Simulation summary

[HSE06] Gd2Nb2PO7 (P1, no. 1), pair in the middle configuration (remark: doubtful: it includes the strain energy of another functional's geometry): defect pairing energy (negative when pairing is favourable) = -3.854 eV
[TPSS] W5MoAl2 (P-4m2, no. 115): near-Fermi-level density of states (DOS, window half-width ≈ 0.4 eV) = 0.399 states/eV per atom